First-principles data

SrPdAl in Pnma / DFT-r2SCAN / ΔE_f: -0.64 eV per atom
Sr2MnNbO6 in I4/m / r2SCAN+U / magnetic moment: 0.00 μB/atom
Na5NbO5 in C2/c / DFT-HSE06 / theoretical smallest direct gap: 4.18 eV / theoretical E_g (with SOC): 4.18 eV
Ba3Ca2Au4Zn2 in P-3m1 / DFT-r2SCAN / real part of the dielectric function at 633 nm: -11 / imaginary part of the dielectric function at 633 nm: 11